- MgRuO4F (space group C2/m): r2SCAN formation energy -1.64 eV/atom
- SnPbGe4S2Te4 (space group Cm): PBEsol formation energy -0.22 eV/atom
- Ca3W2P6 (space group I4/mmm): PET-OMat-S (machine-learned potential) formation energy -0.52 eV/atom
- Ti3Cu (space group Immm, orthorhombic): r2SCAN formation energy 0.03 eV/atom
- Ga3AlP2Sb2 (space group P3m1): r2SCAN formation energy -0.28 eV/atom
- Zr2MnZn3 (space group R-3m, rhombohedral): PBEsol formation energy -0.25 eV/atom
- La2YScO6 (space group P-6m2, hexagonal): r2SCAN+D3(BJ) formation energy -3.47 eV/atom
- ScGa2 (space group Cmcm): r2SCAN formation energy -0.47 eV/atom